tetragonal PdLaCaH5 (I4mm) was studied in r²SCAN, where its E_f equals -0.6 eV/atom.
Within r²SCAN, cubic PbNiLu (F-43m) is found to have an E_f of -0.4 eV/atom.